DFT results

The (01-15) facet of MgLi6Te4 (R-3m, #166) was studied in band alignment (HSE06, as a correction to r2SCAN+rVV10), where its HSE06 limiting barrier height for carriers from InP equals -0.77 eV, its hybrid-functional (HSE06) hole barrier ΔE_v from InP for the most stable surface equals -0.77 eV and its HSE06 CBO vs. InP at the lowest-energy facet equals 2.27 eV.